Calculated properties

| Compound | Space group | measured | Theory | Result |
|---|---|---|---|---|
| BaSc2Se4 | Pnma, no. 62 | - | r2SCAN+rVV10 | ρ 5.02 g/cm³; energy above the convex hull of competing phases -47 meV per atom; cohesive energy of the solid 5.20 eV atom⁻¹ |
| La2NiOsO6 | P21/c | - | r2SCAN | ρ 8.36 g/cm³; energy above the convex hull of competing phases 48 meV per atom; cohesive energy of the solid 6.22 eV atom⁻¹ |
| CsTi3O6 | C2/m | - | r2SCAN | ρ 4.20 g/cm³; cohesive energy of the solid 6.31 eV atom⁻¹; total DOS at the Fermi energy 0.361 per eV per atom |
| Nb4MoGe5Sb5 | P4/n, no. 85 | - | r2SCAN | ρ 8.42 g/cm³; energy above the convex hull of competing phases 23 meV per atom; cohesive energy of the solid 4.53 eV atom⁻¹; total DOS at the Fermi energy 0.27 per eV per atom |
| rock-salt thorium monocarbide | Fm-3m, no. 225 | density = 10.65 g/cm³ (given as specific gravity), cohesive energy = 7.35 eV per atom (cubic, atomization energy from thermochemical data at 298 K) | r2SCAN | ρ 10.51 g/cm³; energy above the convex hull of competing phases -2 meV per atom; cohesive energy of the solid 7.19 eV atom⁻¹; total DOS at the Fermi energy 0.40 per eV per atom |
| Ir2Si3Te3 | R-3, no. 148 | - | r2SCAN+rVV10 | ρ 8.22 g/cm³; energy above the convex hull of competing phases 9 meV per atom; cohesive energy of the solid 5.08 eV atom⁻¹ |
| RuMo8S15 | Cm, no. 8 | - | r2SCAN+rVV10 | ρ 5.30 g/cm³; energy above the convex hull of competing phases 126 meV per atom; cohesive energy of the solid 5.01 eV atom⁻¹ |
| MgMnMo2O8 | C2/m | - | r2SCAN+U | ρ 4.06 g/cm³; energy above the convex hull of competing phases 14 meV per atom |
| Ba24HgHf5O34(O2) | P1, no. 1 | - | r2SCAN0 | ρ 6.78 g/cm³; energy above the convex hull of competing phases 92 meV per atom |
| CaCrO3 | Pnma | - | r2SCAN | ρ 4.45 g/cm³; energy above the convex hull of competing phases 33 meV per atom; cohesive energy of the solid 5.50 eV atom⁻¹ |
| indium monotelluride (InTe) | R3m, no. 160 | InTe (I4/mcm): density = 6.29 g/cm³ (298 K) | r2SCAN | ρ 5.36 g/cm³; energy above the convex hull of competing phases -52 meV per atom; cohesive energy of the solid 2.81 eV atom⁻¹ |
| Ti3Al7 | P-4m2, no. 115 | - | r2SCAN | ρ 3.53 g/cm³; energy above the convex hull of competing phases 6 meV per atom; cohesive energy of the solid 4.37 eV atom⁻¹; total DOS at the Fermi energy 0.32 per eV per atom |